Simulation summary

InGaZnO<sub>4</sub> in a low-density amorphous state at 4.75 g/cm³, O vacancy holding one H (charge 0; as H on metal; the missing O was bonded to 2 In and 1 Zn; nearest metals In at 2.1 Å, Zn at 2.5 Å, In at 2.5 Å, Zn at 2.6 Å and Zn at 3.7 Å) by LAK on r2SCAN geometries (remark: not checked against measurements; a learned potential made the glass; this form is never the stable one in HSE06) → rms EPR linewidth ΔB<sub>rms</sub> (whole pattern, In, Ga and H hyperfine structure) 782.4 mT, rms EPR linewidth ΔB<sub>rms</sub> (whole pattern, In, Ga and H hyperfine structure, top-contributing nucleus left out) 12.3 mT, participation ratio (PR) of the spin density as a fraction of a roughly 170-atom cell 0.020